Q: What does ωB97M-V/SMD//B3LYP-D4 with 12 explicit outer waters and a learned potential's vibrations give for the aqueous conversion of [Hf(C6H4O2)(H2O)6]²⁺ (dodecahedral, singlet, ligand bound by 2 phenolic O) to [Hf(C6H5O2)(OH)(H2O)5]²⁺ (dodecahedral, singlet, ligand bound by 1 phenolic O and 1 phenolic OH, protonated at coordinated phenolic O) (balanced by liquid water; ligand, in any protonation state: catecholate) (remark: not checked against measurements; unsure by about 10 kJ/mol)?
A: The standard Gibbs free energy change at 25 °C is 10.0 kJ mol⁻¹.

Q: What does ωB97M-V/SMD//B3LYP-D4 with no outer waters give for the aqueous conversion of [WO2(H3SiO4)2(OH)]⁻ (distorted trigonal bipyramidal, singlet, ligand bound by 2 O, protonated at O ×6) to [WO2(H3SiO4)2(OH)(H2O)]⁻ (octahedral, singlet, ligand bound by 2 O, protonated at O ×6) (balanced by liquid water; ligand, in any protonation state: silicate) (remark: not checked against measurements)?
A: The standard Gibbs free energy change at 25 °C is 10.5 kJ mol⁻¹.

Task: estimate the ωB97M-V/SMD//B3LYP-D4 with no outer waters result for the aqueous conversion of [MoOF(OH)3(H2O)]⁻ (distorted octahedral, doublet) to [MoOF(OH)3]⁻ (square pyramidal, doublet) (balanced by liquid water) (remark: not checked against measurements).
Answer: standard Gibbs free energy change at 25 °C -15.4 kJ mol⁻¹

Task: estimate the r²SCAN-D4/SMD//B3LYP-D4 with no outer waters result for the aqueous conversion of [CeF2(H2O)7]²⁺ (tricapped trigonal prismatic, singlet) to [CeF2(H2O)6]²⁺ (dodecahedral, singlet) (balanced by liquid water) (remark: not checked against measurements).
Answer: standard Gibbs free energy change at 25 °C -17.5 kJ mol⁻¹

Task: estimate the PBE0-D3(BJ)/SMD//B3LYP-D4 with no outer waters result for the aqueous conversion of [TeOF(OH)2]⁻ (seesaw, singlet) to [TeF(OH)4]⁻ (square pyramidal, singlet) (balanced by liquid water) (remark: not checked against measurements).
Answer: standard Gibbs free energy change at 25 °C 25.6 kJ mol⁻¹

Task: estimate the r²SCAN-D4/SMD//B3LYP-D4 with no outer waters result for the aqueous conversion of [Pb(C6H5O2)(H2O)2]⁺ (distorted seesaw, singlet, ligand bound by 1 phenolic O and 1 phenolic OH, protonated at coordinated phenolic O) to [Pb(C6H5O2)(H2O)4]⁺ (square pyramidal, singlet, ligand bound by 1 phenolic O, protonated at phenolic O) (balanced by liquid water; ligand, in any protonation state: catecholate) (remark: not checked against measurements).
Answer: standard Gibbs free energy change at 25 °C 14.3 kJ mol⁻¹

Task: estimate the LC-ωPBE-D3(BJ)/SMD//B3LYP-D4 with no outer waters result for the aqueous conversion of [Ti(H3SiO4)2(OH)3(H2O)]⁻ (octahedral, singlet, ligand bound by 2 O, protonated at O ×6) to [Ti(H3SiO4)2(OH)3]⁻ (trigonal bipyramidal, singlet, ligand bound by 2 O, protonated at O ×6) (balanced by liquid water; ligand, in any protonation state: silicate) (remark: not checked against measurements).
Answer: standard Gibbs free energy change at 25 °C -10.4 kJ mol⁻¹

Q: What does r²SCAN-D4/SMD//B3LYP-D4 with no outer waters give for the aqueous conversion of [Co(C2H4NO2)3]⁻ (octahedral, quartet, ligand bound by 3 amine N and 3 carboxyl O) to [Co(C2H4NO2)3]⁻ (square pyramidal, doublet, ligand bound by 3 amine N and 2 carboxyl O) (ligand, in any protonation state: glycinate) (remark: not checked against measurements)?
A: The standard Gibbs free energy change at 25 °C is 41.6 kJ mol⁻¹.